Si (#227), substitutional Hf on the Si site at the 90° Shockley partial dislocation, Burgers vector 1/6⟨112⟩, line along ⟨110⟩, glide plane (111), core structure: glide set, with the single-period reconstruction, one defect per 15.4 Å of line
functional: DFT (r2SCAN)
d_NN(Hf) at the dislocation core, q = 0: 2.57 angstrom
Löwdin atomic charge of Hf at the dislocation core (defect charge state 0): 0.46 e
distance r from the core center, most stable site, charge state 0: 0.9 angstrom
excess Voronoi cell volume in the defect-free core at its preferred segregation site (charge state 0): -1.2 %

isolated Ru adatom on Cu(111) with 25% Cr in the top layer
functional: DFT-PBEsol
remark: functionals disagree on its spin; the added element's arrangement is assumed
closest Cu separation at the diffusion saddle point (lowest-barrier hop): 2.31 angstrom
transition-state height above the clean surface's topmost atom, for the lowest-barrier hop: 1.54 angstrom
Bader charge at the transition state of the lowest-barrier hop: -0.23 e
abs(m_s) of the adatom from Hirshfeld partitioning, saddle point of the lowest-barrier hop: 1.46 Bohr magnetons

the reaction Ru(acac)3* → Ru(CH3C(O)CC(CH3)O)(acac)2* + H* on Al-terminated RuAl(100) precovered with 1.9 CH3CH(CH2)CH3 per nm², 1.61 nm² cell, acac: acetylacetonate
functional: optB88-vdW//rev-vdW-DF2
remark: the same calculation in rev-vdW-DF2 missed its lab check on clean surfaces' barriers; any barrier to entering the layer is left out
E_TS − E(gas-phase reactant): -1.89 eV

monoclinic HfO2(-111) with hydroxyl coverages of 2.3 OH/nm² (terminal) and 2.3 OH/nm² (bridging), reaction O-H* + Fe(iPr-amd)2 → O-Fe(iPr-amd)* + HiPr-amd (first ligand exchange; iPr-amd = N,N'-diisopropylacetamidinato), in-plane supercell area 1.31 nm²
functional: rev-vdW-DF2//r2SCAN+rVV10
remark: r2SCAN+rVV10 missed its lab check on barriers
energetic span of the reaction path, desorption included (largest rise from any state to a later one): 0.89 eV

tetragonal (P42/nmc) ZrO2 with Ba on 6.25% of the cation sites and W on 6.25% of the cation sites, stress-free, one quasi-random Zr28Ba2W2O64 cell
functional: HSE06 on r2SCAN+rVV10 geometries
remark: not checked against measurements; the tetragonal cell is distorted, and is tetragonal only on average
highest occupied electronic level measured from that of the polar Pca2_1 structure, with energies lined up at the anions: -0.09 eV
CBM relative to the polar Pca21 phase's CBM, anion-aligned: 0.23 eV

the gas-phase dissociative ionization e⁻ + Co(acac)(C4H6) → Co(C4H6) + acac⁺ (rearranged) + 2 e⁻, acac: acetylacetonato, ligand: butadiene
functional: ωB97M-V//ωB97X-D3(BJ)
remark: not checked against measurements; spin-contaminated; a ground state's spin is unsure
thermodynamic threshold energy at 0 K: 12.73 eV

Mg3CdTe4 (magnesium cadmium telluride) (#215), magnesium-site nickel, alloy with ordered site occupancies
functional: r2SCAN+rVV10 with HSE06 band edges
remark: this method missed its lab check
maximum stable charge state: 1 e
lowest stable charge state: -1 e

SiO2 on the polar faces of 4H-SiC, Si atom (bonded to 3 O at 1.63 to 1.64 Å and 1 Si at 2.41 Å; 1.4 Å from the defect's centre; 2.6 Å into the amorphous SiO2 from the interface at the Si face (0001) of 4H-SiC) at an O vacancy (charge 0; 2.7 Å into the amorphous SiO2 from the interface at the Si face (0001) of 4H-SiC) in a stack
functional: hybrid DFT (HSE06)
remark: one small model of the interface
q_IAO(Si) in the ground state: 1.38 e

bare Mo(110), band of the bend of CH bonded to two C and two Mo (mixed with the C-C stretch of CH bonded to two C and two Mo; the 3rd highest in wavenumber of 7 such; 2 modes per cell) at the reacting site after the step RuCp2 → Ru(C5H5)* + C5H5*, 1.1 nm² cell
functional: r2SCAN+rVV10
remark: such values missed their lab check in r2SCAN+rVV10; the product may have lower forms
harmonic wave number of the lowest-energy mode in the band: 1230 1/cm
upper end of the band's harmonic frequency range: 1248 1/cm

CH3CH2CH2* → CH3CHCH2* + H* on Ir(100)
functional: RPBE//rev-vdW-DF2
remark: not checked against measurements
energy of reaction with all species adsorbed separately: -0.39 eV

the aqueous cleavage of the Sn-O bond of Sn(OH)3-OSn(OH)3 (a cluster model of SnO2) by HF2⁻, no further explicit waters, etchant at 1 mol/L, a path on which the metal first binds the new group
functional: PBE0-D3(BJ)/SMD//B3LYP-D4
remark: this method missed its lab check; the change with temperature is unreliable; the metal has fewer neighbors than in many solids, so may react far more easily than its film; the metal may hold too few waters; with so few waters the barrier may be far off; ωB97M-V's barriers on metals are below measured ones; forms with a further bridge, which can be much lower, were left out
log10 of the reaction rate per bond in 1/s from the Eyring equation at 80 °C with 1 M etchant: 6.2

amorphous In-Ga-Zn oxide (In:Ga:Zn = 3:1:1), O atom (bonded to 3 In; 3.78 Å from the defect) at an O vacancy (charge 0; the missing O was bonded to 2 In and 2 Zn; nearest metals Zn at 1.4 Å, Zn at 1.5 Å, In at 2.4 Å, In at 2.6 Å and Zn at 3.6 Å)
functional: DFT (r2SCAN)
remark: such values missed their lab check; a learned potential made the glass
¹⁷O NMR quadrupolar coupling parameter C_Q: 6.19 MHz
EFG tensor asymmetry: 0.18

zircon-type HfSiO4, hafnium-site copper, charge 0, spin 3/2, about Cs symmetry, nucleus: Hf with 8 O at 2.08 to 2.27 Å, 3.85 Å from the atom with the most spin
functional: DD-PBE0 on HSE06 geometries
remark: a lower, rearranged state exists; the ground state is unsure
spin density integrated over the atom's Voronoi cell: -0.009 electrons

amorphous Ga-Zn oxide (Ga:Zn = 5:1), O atom (bonded to 2 Ga and 2 Zn; 3.52 Å from the defect) at interstitial H (charge -1; as a hydroxyl; nearest metals Ga at 2.4 Å, Ga at 2.5 Å, Ga at 2.6 Å, Ga at 2.6 Å and Ga at 2.9 Å)
functional: DFT (r2SCAN)
remark: such values missed their lab check; a learned potential made the glass; metals trap two of the electrons; includes a lasting rearrangement of the glass
¹⁷O NMR quadrupolar coupling parameter C_Q: 2.57 MHz
EFG tensor asymmetry: 0.89

borophosphosilicate glass with three B and two P to 14 Si (modelled as Si28B6P4O75), reaction P=O + HCl → P(Cl)-OH of one molecule with one P=O bond, at one 1.45 Å bond picked as typical, with the attacked P bonded to O at 1.45, O at 1.56, O at 1.56 and O at 1.58 Å, and the double bond's O to 1 P
functional: r2SCAN on r2SCAN+rVV10 geometries
remark: barely checked against measurements; the glass is a bond-switching model; probably about 0.2 eV too low, to judge by coupled cluster on molecules; includes a lasting rearrangement of the glass
TS energy (relative to the isolated molecule and bare glass): 1.08 eV

β-Ga2O3 (C2/m), Na on Ga's site, on the Ga site with 6 O neighbours at a mean 2.00 Å, net spin 2 μB at charge +2 and 1 μB at charge +1
functional: DFT (r2SCAN)
remark: one charge would lose its carrier to a band; the host also self-traps holes; such energies were too low in their lab check
vertical valence-band-to-defect transition energy, initial charge +2: 0.59 eV

β-Ga2O3 (C2/m) with V on 4.17% of the Ga sites (1.6×10²¹ cm⁻³), periodic array of neutral dopants, site beside 6 O, at the undoped r2SCAN lattice, site symmetry m, no spin-orbit coupling
functional: TASK on r2SCAN geometries
remark: not checked against measurements; one dopant per cell can't show mixed charge states
number of itinerant carriers in the host bands per dopant: 0.00

indium zinc oxide (amorphous, 2 In per 1 Zn), O atom (of a hydroxyl; neighbours In at 2.25 Å (which has 6 O), In at 2.29 Å (6 O), In at 2.30 Å (6 O); H at 0.983 Å; 0.98 Å from the defect) at interstitial H (charge +1; as a hydroxyl; nearest metals Zn at 2.4 Å, In at 2.5 Å, In at 2.6 Å, In at 2.7 Å and Zn at 2.8 Å), broadening width 1 eV, energies corrected to reproduce the experimental peak in ZnO
functional: r2SCAN with half a core hole
remark: such values missed their lab check; a learned potential made the glass
X-ray absorption onset E_onset at the O K edge (0.25 Mb criterion): 533.62 eV
O K-edge XAS intensity-weighted average energy (IWAE, 528–548 eV): 539.55 eV
O K-edge XANES peak energy (peak 1 of 3): 535.2 eV
E_peak (O K-edge XAS, 2nd of 3 peaks): 538.2 eV
energy position of peak 3 of 3 in the O K-edge absorption spectrum: 544.5 eV

amorphous In-Ga-Zn oxide (In:Ga:Zn = 5:1:3), O atom (bonded to 1 In, 1 Ga and 2 Zn; 3.30 Å from the defect) at an O vacancy with one H 2.5 Å away (charge -1; as H on metal; the missing O was bonded to 2 In, 1 Ga and 1 Zn; the metals nearest to the vacant site are In at 1.8 Å, In at 1.9 Å, In at 2.7 Å, In at 3.3 Å and Ga at 3.6 Å)
functional: LAK on r2SCAN geometries
remark: such values missed their lab check; a learned potential made the glass; it may ionize in a larger cell; metals trap two of the electrons, and in HSE06 such forms are almost never as stable as charge +1
¹⁷O NMR quadrupolar coupling parameter C_Q: 2.23 MHz

the first intermediate in the aqueous cleavage of the Si-O bond of Si(OSiH3)(OH)2-OH (a cluster model of SiO2) by H3PO4 with H3O⁺, 3 further explicit waters, etchant at 1 mol/L, its parts already together, associative path; at this point: adduct
functional: ωB97M-V/SMD//B3LYP-D4
WBI of the Si–O bond to the leaving group: 0.71
IAO atomic charge at the Si centre: 1.89 e
IAO charge on the leaving O: -0.87 e

hydroxylated bixbyite In2O3(111) surface with a bridging OH density of 3.4 nm⁻², reaction O-H* + InBr3 → O-InBr2* + HBr (first ligand exchange), in-plane supercell area 1.78 nm²
functional: rev-vdW-DF2//r2SCAN+rVV10
remark: r2SCAN+rVV10 missed its lab check on barriers; the saddle may be that of another motion
activation barrier from the adsorbed state: 1.71 eV
apparent activation energy (TS relative to the separated reactants): -0.40 eV
activation energy of the reverse reaction starting from an intermediate: 0.30 eV
energetic span of the reaction path, desorption included (largest rise from any state to a later one): 1.95 eV

the reaction Rh(hfac)(CO)2* + H* → Rh(CO)2* + Hhfac* on Rh(111) precovered with 7.6 H per nm², 1.57 nm² cell, Hhfac: hexafluoroacetylacetone (enol), hfac: hexafluoroacetylacetonate
functional: rev-vdW-DF2
remark: this method missed its lab check on clean surfaces' barriers; the barrier may be too low, as DFT didn't follow the whole path; DFT didn't follow the whole path
activation energy relative to the separately adsorbed reactants: 1.09 eV

clean (1-102)-oriented α-Al2O3 surface, surface Al atom (bonded to 5 O, and to O of the adsorbate; 0.2 Å below the adsorbate-free surface's top heavy atom; one of 2 alike) beside reacted acetic acid (split into C2H3O2 (on Al) and H (on O)), surface coverage 0.82 nm⁻²
functional: r2SCAN+rVV10
remark: other products may be lower
distance from Al to its nearest bonded O neighbour: 1.79 angstrom
largest bonded Al–O distance: 2.09 angstrom
substrate–adsorbate bond distance d(Al–O): 1.89 angstrom

first intermediate in the aqueous cleavage of the Si-O bond of Si(OH)2-O in the ring Si(OH)2O(SiH2O)3 (a cluster model of SiO2) by two HF, 3 further explicit waters, etchant at 1 mol/L, its parts already together, associative path; at this point: adduct
functional: ωB97M-V/SMD//B3LYP-D4
WBI of the Si–O bond to the leaving group: 0.50
IAO atomic charge at the Si centre: 1.91 e
IAO charge on the leaving O: -0.99 e
Wiberg bond order (WBO) of the new silicon–fluorine bond: 0.49

ligand redistribution RuOF4(g) + SiH2Cl2(g) → RuOClF3(g) + SiH2ClF(g)
functional: PW6B95-D3(BJ) on a saddle from the learned potential OrbMol-v2
remark: not checked against measurements; DFT didn't confirm this saddle
E_el(TS) − E_el(separated reactants) for singlet step 1 of 2: 12.7 kJ/mol

indium gallium oxide (amorphous, 1 In per 2 Ga), O atom (of a hydroxyl; neighbours Ga at 1.92 Å (which has 5 O), In at 2.10 Å (5 O); H at 0.971 Å; 0.97 Å from the defect) at interstitial H (charge +1; as a hydroxyl; nearest metals Ga at 2.4 Å, In at 2.6 Å, Ga at 3.1 Å, Ga at 3.2 Å and In at 3.2 Å)
functional: HSE06 on r2SCAN geometries
remark: such values missed their lab check; a learned potential made the glass; includes a lasting rearrangement of the glass
¹⁷O NMR quadrupolar coupling parameter C_Q: 8.05 MHz
EFG tensor asymmetry: 0.48

indium zinc oxide (amorphous, 1 In per 3 Zn), Zn atom (bonded to 3 O; to 4 O without the defect; 1.68 Å from the defect) at an O vacancy with one H 2.1 Å away (charge -1; as H on metal; the missing O was bonded to 2 In and 2 Zn; the metals nearest to the vacant site are Zn at 1.7 Å, In at 2.0 Å, Zn at 2.3 Å, In at 2.6 Å and Zn at 2.6 Å)
functional: DFT (r2SCAN)
remark: not checked against measurements; a learned potential made the glass; it may ionize in a larger cell; metals trap two of the electrons, and in HSE06 such forms are almost never as stable as charge +1; without the cell's charged background, about 0.2 eV higher per unit of positive charge; with the core hole its sign may differ
Zn 1s binding energy shift without final-state effects, relative to the Zn average in the defect-free film: 0.76 eV
initial-state contribution to the Zn 1s binding energy shift, referenced to the same atom with no defect present: 0.74 eV

wurtzite-type GaN with iron substituted on 4.17% of the cation sites, zero stress, single Ga46Fe2N48 SQS, monodomain state
functional: DFT (LDA)
remark: not checked against measurements
piezoelectric stress constant e33: 0.80 C/m2
piezoelectric stress constant e31: -0.46 C/m2
piezoelectric stress constant e15: -0.30 C/m2
effective piezoelectric stress coefficient e31,f of a clamped film: -0.67 C/m2

MoSi2 (I4/mmm), cleavage through a sheet of Pd on Mo sites in the (001) plane, C11b structure, 2.44 Pd per nm² or 1 per 4 primitive cells of the plane, neutral cell, cut between atomic planes 1.33 Å apart, with Si outermost on both sides
functional: DFT (r2SCAN)
rigid-body separation energy E_sep at a crack opening of 2.2 Å: 3.973 J/m^2
ideal work of separation (rigid, fully separated): 4.309 J/m^2

a shorted capacitor of polar (Pca21) HfO2 (001) between Ag(111) electrodes, 8 cation planes thick, fcc Ag strained to fit the film, abrupt single-domain model, polarization counted from cubic fluorite
functional: LDA on r2SCAN+rVV10 geometries
remark: not checked against measurements
through-thickness electric field in the film (positive along P, negative against it): -0.4 MV/cm

siloxane-terminated bare α-quartz SiO2(0001), one impact of a neutral 50 eV Ar atom, incidence: normal, impact parameters: 1.66 Å (first-layer O) and 1.59 Å (O, 0.2 Å deep), slab temperature: 0 K, depth origin: topmost host atom, positive downward
functional: r2SCAN molecular dynamics
remark: the total energy wasn't well conserved; one trajectory, not a mean
kinetic energy carried by the projectile 549.8 fs into the trajectory: 0.02 eV

Si(001)–Si4O5N2 interface, O atom (bonded to 2 Si at 1.63 to 1.64 Å with an angle of 135°; 2.8 Å from the defect's centre; 4.4 Å into the amorphous Si4O5N2 from the other interface) at an O vacancy (charge 0; 4.2 Å into the amorphous Si4O5N2 from the interface) in a stack
functional: r2SCAN ΔSCF on HSE06 geometries
remark: atoms' shifts narrowly missed their lab check; one small model of the interface
O 1s core-level shift relative to the same atom in the defect-free structure: 0.04 eV